With transition-state theory on optB88-vdW//r²SCAN+rVV10, we obtain for the reaction HfCp(NMe2)3 → Hf(C5H5)(NMe2)2* + NMe2* (HfCp(NMe2)3 = (cyclopentadienyl)tris(dimethylamido)hafnium) on amorphous HfO2 with 6.7 F per nm² (1.19 nm² cell, gas at 10 Pa) (remark: r2SCAN+rVV10 missed its lab check on sticking probabilities; a higher saddle may lie on the way; no saddle was found; one patch of a glass that a learned potential made; the slab has a lower form) a log10 of forward reaction events per site per second at 250 °C, disregarding the reverse reaction of 4.1.